Simulation summary

the reactant complex of the gas-phase ligand exchange ReF6 + AlCl3 → ReClF5 + AlCl2F, doublet; ωB97X-D3(BJ); Al-F distance (bond that the reaction forms): 1.95 Å; Al-F Mayer bond order (bond that the reaction forms): 0.38
reactant-side complex (gas-phase ligand exchange, Pt(CH₃)₂F₄ + Al(CH₃)₃ → Pt(CH₃)₃F₃ + Al(CH₃)₂F), spin singlet; ωB97X-D3(BJ); Al-F distance (bond that the reaction forms): 1.95 Å; Al-F Mayer bond order (bond that the reaction forms): 0.36